compound; system; method; remark; energy relative to the polar orthorhombic Pca2_1 phase [meV per formula unit]
nitrogen-doped t-ZrO2 (P42/nmc), anion-site dopant fraction 3.12%, compensating oxygen-vacancy fraction 1.56% of O sites; relaxed lattice, Zr32O61N2 simulation cell; r²SCAN; the same calculation in r2SCAN+rVV10 missed its lab check; 16.7